Simulation summary

Formula	Symmetry	Case	Theory	Remark	Result
ScAgNiSn	F-43m	-	DFT-PBEsol	-	bulk modulus 120 GPa
SrCaSbI	R3m	-	DFT-PBEsol	-	bulk modulus 26 GPa
RuGa<sub>2</sub>	Fddd	-	DFT (r2SCAN)	without LO-TO splitting	top optical phonon 293 cm-1
ScAuAg	I4mm	+2% uniaxial strain along [110]	OFR2	-	density of states within about 0.2 eV of the Fermi level 0.369 states/eV per atom; mean Fermi velocity 5.501 10⁵ m/s; energy relative to the unstrained cell 3.962 meV/atom; uniaxial stress, positive in tension 3.597 GPa
AgBiO2	R-3m	-	hybrid DFT (HSE06)	-	calculated band gap 1.84 eV
LiMgSb	P6<sub>3</sub>mc	-	DFT-PBEsol	-	hole mass (harmonic mean over directions) 0.219 m_e; shear modulus (Hill average) 16.87 GPa; Young's modulus (Hill average) 43.34 GPa; elastic constant C11 70.04 GPa; elastic constant C12 35.26 GPa
VMnAs	P4/nmm	-	DFT-PBEsol	-	net moment 0.00 μB/atom
Ti3Pt3SnSi2	Imm2	-	LAK	doubtful: it includes the strain energy of another functional's geometry	energy of formation -0.94 eV/atom
RbIF6	R-3m	-	PET-MAD-S 1.6 (machine-learned potential)	without LO-TO splitting	top optical phonon 576 cm-1
ScSnTe	P4/nmm	-0.5% biaxial strain in the (001) plane	DFT-PBEsol	-	density of states within about 0.2 eV of the Fermi level 0.490 states/eV per atom; energy relative to the unstrained cell 0.557 meV/atom; mean in-plane stress, positive in tension -0.823 GPa
Ba3SnS4	Pmm2	at 6 GPa	hybrid DFT (HSE06)	-	volume 26.8 Å³/atom
solid hydrogen peroxide (HO)	P4<sub>1</sub>2<sub>1</sub>2	+2.4% biaxial strain in the (110) plane	TASK	-	calculated smallest direct gap 6.492 eV